DFT results

Within DFT-r2SCAN, the rhodium arsenide RhAs2 (P21/c, No. 14) (remark: without LO-TO splitting) is found to have a highest-frequency Γ mode without LO–TO splitting of 295 cm-1.

Within DFT-PBEsol, MgPb2S3 (Immm) (remark: without LO-TO splitting) is found to have a highest-frequency Γ mode without LO–TO splitting of 248 cm-1.

Ca3AlO4F (I4/mcm) was studied in r2SCAN+D3(BJ)-ATM (remark: without LO-TO splitting), where its highest-frequency Γ mode without LO–TO splitting equals 801 cm-1.

Within r2SCAN+D3(BJ), Rb2HfClBr5 (I4mm) (remark: without LO-TO splitting) is found to have a highest-frequency Γ mode without LO–TO splitting of 296 cm-1.

Within SevenNet-0 (machine-learned potential), BaScPt2Zn (I-4m2) (remark: without LO-TO splitting) is found to have a highest-frequency Γ mode without LO–TO splitting of 199 cm-1.

the lithium cobalt oxide Li3CoO4 (Cmmm, No. 65) was studied in SevenNet-l3i5 (machine-learned potential) (remark: not the ground state; without LO-TO splitting), where its highest-frequency Γ mode without LO–TO splitting equals 629 cm-1.

Within DFT (LDA), ordered PbSe0.6Te0.4 (Immm, No. 71) (1 GPa) (remark: without LO-TO splitting) is found to have a highest-frequency Γ mode without LO–TO splitting of 144 cm-1.

the tungsten nickel silicide W2NiSi (P4/mmm, No. 123) was studied in DFT-PBEsol (remark: without LO-TO splitting), where its highest-frequency Γ mode without LO–TO splitting equals 352 cm-1.